First-principles data

Task: estimate the r2SCAN result for W substituting for Ni at the (110) twin boundary in MnP-type NiSi (most stable site, one solute atom per 0.68 nm²).
Answer: solute-to-nearest-Si distance for the W solute 2.40 angstrom, solute-to-nearest-Ni distance for the W solute 2.61 angstrom, Bader charge on the W solute atom 0.21 e and W solute Voronoi volume 12.6 Å³